Simulation summary

According to DFT (LDA), a neutral Al vacancy (next to 2 As and 2 P) in Al2PAs [C2] (36-atom cell) (remark: doubtful: the cell, or its vacuum, may be too small for this result) has a total magnetic moment per cell of 0.951 Bohr magnetons and a highest spin moment of any atom of 0.201 Bohr magnetons. At the r2SCAN+rVV10 level, a Mg-for-Ga substitution (next to 1 P and 3 Sb) in ordered In0.25Ga0.75P0.75Sb0.25 [P3m1] (1 out of 12) (remark: doubtful: the moment doesn't fit the electron count, so bands are partly filled on this k-mesh) shows a total magnetic moment per cell of 0.556 Bohr magnetons and a highest spin moment of any atom of 0.077 Bohr magnetons.